According to r2SCAN, Sr<sub>3</sub>Pt<sub>2</sub>Sn<sub>3</sub> intermetallic (space group Cmcm) has a modulus of elasticity in shear of 24.3 GPa, a Young's modulus of 63.4 GPa, a Poisson's ratio σ of 0.31, a ρ<sub>calc</sub> of 7.67 g/cm³, a bulk modulus (K) of 53.2 GPa and a Ranganathan–Ostoja-Starzewski anisotropy index of 0.28. According to r2SCAN, YMg<sub>5</sub>Rh<sub>2</sub> intermetallic (space group Immm) has a modulus of elasticity in shear of 26.0 GPa, a Young's modulus of 69.0 GPa, a Poisson's ratio σ of 0.33, a ρ<sub>calc</sub> of 4.24 g/cm³, a bulk modulus (K) of 66.3 GPa and a Ranganathan–Ostoja-Starzewski anisotropy index of 2.1. According to r2SCAN, YMg<sub>10</sub>Ag<sub>2</sub> intermetallic (space group Fmmm) has a modulus of elasticity in shear of 29.0 GPa, a Young's modulus of 72.4 GPa, a Poisson's ratio σ of 0.25, a ρ<sub>calc</sub> of 3.17 g/cm³, a bulk modulus (K) of 48.2 GPa and a Ranganathan–Ostoja-Starzewski anisotropy index of 0.45. According to r2SCAN, hafnium aluminum phosphide (Hf<sub>4</sub>AlP) (space group I422) has a modulus of elasticity in shear of 94.2 GPa, a Young's modulus of 230 GPa, a Poisson's ratio σ of 0.22, a ρ<sub>calc</sub> of 11.4 g/cm³, a bulk modulus (K) of 139 GPa and a Ranganathan–Ostoja-Starzewski anisotropy index of 0.10. At the r2SCAN level, Nb4GaGe (space group P4/mcc) shows a modulus of elasticity in shear of 99.0 GPa, a Young's modulus of 252 GPa, a Poisson's ratio σ of 0.27, a ρ<sub>calc</sub> of 8.35 g/cm³, a bulk modulus (K) of 184 GPa and a Ranganathan–Ostoja-Starzewski anisotropy index of 0.34. At the r2SCAN level, CaTi<sub>2</sub>Ir<sub>3</sub> intermetallic (space group P4/mmm) shows a modulus of elasticity in shear of 76.5 GPa, a Young's modulus of 197 GPa, a Poisson's ratio σ of 0.29, a ρ<sub>calc</sub> of 11.9 g/cm³, a bulk modulus (K) of 154 GPa and a Ranganathan–Ostoja-Starzewski anisotropy index of 0.18. According to r2SCAN, ZrNbCr4 (space group F-43m) has a modulus of elasticity in shear of 72.1 GPa, a Young's modulus of 195 GPa, a Poisson's ratio σ of 0.35, a ρ<sub>calc</sub> of 7.57 g/cm³, a bulk modulus (K) of 216 GPa and a Ranganathan–Ostoja-Starzewski anisotropy index of 0.07. At the r²SCAN+U level, BaBi<sub>3</sub>Fe<sub>3</sub>TiO<sub>12</sub> (space group R3) shows a modulus of elasticity in shear of 49.4 GPa, a Young's modulus of 128 GPa, a Poisson's ratio σ of 0.30, a ρ<sub>calc</sub> of 7.64 g/cm³, a bulk modulus (K) of 103 GPa and a Ranganathan–Ostoja-Starzewski anisotropy index of 2.3. At the r2SCAN level, CuInSiS<sub>4</sub> (space group I-4) shows a modulus of elasticity in shear of 23.6 GPa, a Young's modulus of 60.7 GPa, a Poisson's ratio σ of 0.29, a ρ<sub>calc</sub> of 3.64 g/cm³, a bulk modulus (K) of 46.9 GPa and a Ranganathan–Ostoja-Starzewski anisotropy index of 1.2. According to r2SCAN, Bi<sub>2</sub>B<sub>8</sub>O<sub>15</sub> (space group P-1) has a modulus of elasticity in shear of 22.8 GPa, a Young's modulus of 55.0 GPa, a Poisson's ratio σ of 0.20, a ρ<sub>calc</sub> of 4.11 g/cm³, a bulk modulus (K) of 16.0 GPa and a Ranganathan–Ostoja-Starzewski anisotropy index of 14. At the r2SCAN level, gold rhodium selenide (AuRh<sub>2</sub>Se<sub>4</sub>) (space group Fd-3m) shows a modulus of elasticity in shear of 20.6 GPa, a Young's modulus of 57.8 GPa, a Poisson's ratio σ of 0.41, a ρ<sub>calc</sub> of 8.17 g/cm³, a bulk modulus (K) of 103 GPa and a Ranganathan–Ostoja-Starzewski anisotropy index of 0.01. According to r2SCAN, ThFe2SiC (space group Cmcm) has a modulus of elasticity in shear of 89.8 GPa, a Young's modulus of 223 GPa, a Poisson's ratio σ of 0.24, a ρ<sub>calc</sub> of 8.57 g/cm³, a bulk modulus (K) of 144 GPa and a Ranganathan–Ostoja-Starzewski anisotropy index of 0.27. According to r2SCAN, BaLaIn<sub>2</sub>Sn<sub>2</sub> intermetallic (space group P-3m1) has a modulus of elasticity in shear of 27.8 GPa, a Young's modulus of 68.2 GPa, a Poisson's ratio σ of 0.23, a ρ<sub>calc</sub> of 6.21 g/cm³, a bulk modulus (K) of 40.3 GPa and a Ranganathan–Ostoja-Starzewski anisotropy index of 1.4. At the r2SCAN level, Ca<sub>5</sub>Mg<sub>2</sub> intermetallic (space group R-3m) shows a modulus of elasticity in shear of 11.9 GPa, a Young's modulus of 30.1 GPa, a Poisson's ratio σ of 0.27, a ρ<sub>calc</sub> of 1.64 g/cm³, a bulk modulus (K) of 21.6 GPa and a Ranganathan–Ostoja-Starzewski anisotropy index of 3.0. According to r2SCAN, ScPd<sub>6</sub>Al<sub>5</sub> intermetallic (space group Cmmm) has a modulus of elasticity in shear of 50.8 GPa, a Young's modulus of 138 GPa, a Poisson's ratio σ of 0.36, a ρ<sub>calc</sub> of 7.65 g/cm³, a bulk modulus (K) of 160 GPa and a Ranganathan–Ostoja-Starzewski anisotropy index of 1.5. At the r²SCAN+U level, La2CoCrO6 (space group R-3) shows a modulus of elasticity in shear of 96.2 GPa, a Young's modulus of 247 GPa, a Poisson's ratio σ of 0.28, a ρ<sub>calc</sub> of 7.04 g/cm³, a bulk modulus (K) of 188 GPa and a Ranganathan–Ostoja-Starzewski anisotropy index of 0.06. According to r²SCAN+U, Mn<sub>2</sub>Ti<sub>3</sub>W(PO<sub>4</sub>)<sub>6</sub> (space group R3) has a modulus of elasticity in shear of 54.8 GPa, a Young's modulus of 144 GPa, a Poisson's ratio σ of 0.31, a ρ<sub>calc</sub> of 3.68 g/cm³, a bulk modulus (K) of 128 GPa and a Ranganathan–Ostoja-Starzewski anisotropy index of 0.10. According to r²SCAN+U, strontium cobalt ruthenium oxide (Sr<sub>3</sub>CoRuO<sub>6</sub>) (space group C2/c) has a modulus of elasticity in shear of 58.3 GPa, a Young's modulus of 149 GPa, a Poisson's ratio σ of 0.28, a ρ<sub>calc</sub> of 5.78 g/cm³, a bulk modulus (K) of 113 GPa and a Ranganathan–Ostoja-Starzewski anisotropy index of 0.24. According to r2SCAN, ZrTaSi (space group I4/mmm) has a modulus of elasticity in shear of 73.8 GPa, a Young's modulus of 192 GPa, a Poisson's ratio σ of 0.30, a ρ<sub>calc</sub> of 9.16 g/cm³, a bulk modulus (K) of 161 GPa and a Ranganathan–Ostoja-Starzewski anisotropy index of 4.4. At the r2SCAN level, Mn<sub>2</sub>NbAl intermetallic (space group Fm-3m) shows a modulus of elasticity in shear of 63.6 GPa, a Young's modulus of 158 GPa, a Poisson's ratio σ of 0.24, a ρ<sub>calc</sub> of 6.34 g/cm³, a bulk modulus (K) of 103 GPa and a Ranganathan–Ostoja-Starzewski anisotropy index of 0.96. At the r²SCAN+rVV10 level, barium silver bismuth telluride (BaAgBiTe<sub>3</sub>) (space group P2<sub>1</sub>/m) shows a modulus of elasticity in shear of 18.2 GPa, a Young's modulus of 46.5 GPa, a Poisson's ratio σ of 0.28, a ρ<sub>calc</sub> of 6.78 g/cm³, a bulk modulus (K) of 33.4 GPa and a Ranganathan–Ostoja-Starzewski anisotropy index of 1.2. At the r2SCAN level, gadolinium palladium arsenide (GdPd<sub>3</sub>As<sub>2</sub>) (space group C2/m) shows a modulus of elasticity in shear of 38.5 GPa, a Young's modulus of 105 GPa, a Poisson's ratio σ of 0.37, a ρ<sub>calc</sub> of 9.69 g/cm³, a bulk modulus (K) of 130 GPa and a Ranganathan–Ostoja-Starzewski anisotropy index of 0.45. At the r2SCAN level, barium chromium arsenide (BaCr<sub>2</sub>As<sub>2</sub>) (space group I4/mmm) shows a modulus of elasticity in shear of 30.1 GPa, a Young's modulus of 76.4 GPa, a Poisson's ratio σ of 0.27, a ρ<sub>calc</sub> of 5.75 g/cm³, a bulk modulus (K) of 54.9 GPa and a Ranganathan–Ostoja-Starzewski anisotropy index of 0.39. According to r2SCAN, Mg<sub>2</sub>CuGa<sub>6</sub> intermetallic (space group C2/m) has a modulus of elasticity in shear of 12.8 GPa, a Young's modulus of 36.1 GPa, a Poisson's ratio σ of 0.41, a ρ<sub>calc</sub> of 5.64 g/cm³, a bulk modulus (K) of 69.4 GPa and a Ranganathan–Ostoja-Starzewski anisotropy index of 4.8. According to r²SCAN+U+rVV10, FeSn<sub>2</sub>(BO<sub>3</sub>)<sub>2</sub> (space group C2/m) has a modulus of elasticity in shear of 19.7 GPa, a Young's modulus of 50.3 GPa, a Poisson's ratio σ of 0.27, a ρ<sub>calc</sub> of 4.84 g/cm³, a bulk modulus (K) of 33.1 GPa and a Ranganathan–Ostoja-Starzewski anisotropy index of 1.4. At the r2SCAN level, Sr<sub>5</sub>Cu<sub>2</sub>Zn intermetallic (space group I4/mcm) shows a modulus of elasticity in shear of 11.5 GPa, a Young's modulus of 29.5 GPa, a Poisson's ratio σ of 0.29, a ρ<sub>calc</sub> of 3.85 g/cm³, a bulk modulus (K) of 23.0 GPa and a Ranganathan–Ostoja-Starzewski anisotropy index of 0.06. According to r²SCAN+rVV10, Ag2MgSiSe4 (space group I-42m) has a modulus of elasticity in shear of 13.7 GPa, a Young's modulus of 38.1 GPa, a Poisson's ratio σ of 0.39, a ρ<sub>calc</sub> of 4.89 g/cm³, a bulk modulus (K) of 56.7 GPa and a Ranganathan–Ostoja-Starzewski anisotropy index of 0.45. According to r2SCAN, yttrium iron carbide (Y<sub>2</sub>Fe<sub>17</sub>C<sub>3</sub>) (space group R-3m) has a modulus of elasticity in shear of 81.7 GPa, a Young's modulus of 208 GPa, a Poisson's ratio σ of 0.27, a ρ<sub>calc</sub> of 7.03 g/cm³, a bulk modulus (K) of 153 GPa and a Ranganathan–Ostoja-Starzewski anisotropy index of 0.05. According to r2SCAN, AgSO<sub>4</sub>·H<sub>2</sub>O (space group P-1) has a modulus of elasticity in shear of 15.9 GPa, a Young's modulus of 41.3 GPa, a Poisson's ratio σ of 0.30, a ρ<sub>calc</sub> of 3.65 g/cm³, a bulk modulus (K) of 32.3 GPa and a Ranganathan–Ostoja-Starzewski anisotropy index of 1.3. At the r2SCAN level, Ba<sub>2</sub>CaLa intermetallic (space group P4mm) shows a modulus of elasticity in shear of 8.4 GPa, a Young's modulus of 20.2 GPa, a Poisson's ratio σ of 0.21, a ρ<sub>calc</sub> of 3.56 g/cm³, a bulk modulus (K) of 11.5 GPa and a Ranganathan–Ostoja-Starzewski anisotropy index of 0.64. At the r2SCAN level, ZrNi<sub>6</sub>Zn<sub>5</sub> intermetallic (space group P2/m) shows a modulus of elasticity in shear of 51.4 GPa, a Young's modulus of 139 GPa, a Poisson's ratio σ of 0.36, a ρ<sub>calc</sub> of 8.63 g/cm³, a bulk modulus (K) of 162 GPa and a Ranganathan–Ostoja-Starzewski anisotropy index of 4.4. According to r2SCAN, Cu<sub>2</sub>BeGeS<sub>4</sub> (space group I-42m) has a modulus of elasticity in shear of 43.7 GPa, a Young's modulus of 113 GPa, a Poisson's ratio σ of 0.29, a ρ<sub>calc</sub> of 4.08 g/cm³, a bulk modulus (K) of 88.6 GPa and a Ranganathan–Ostoja-Starzewski anisotropy index of 0.68.